compound, space group, functional, result
La7Ru3, Pnma, DFT (r2SCAN), average Bader volume per La atom 28.7 Å³; average Bader volume per Ru atom 32.5 Å³
K2Np3O8(SeO3)2, P-1, r2SCAN+U, average Bader volume per K atom 20.2 Å³; average Bader volume per Np atom 14.2 Å³; average Bader volume per Se atom 18.2 Å³; average Bader volume per O atom 16.2 Å³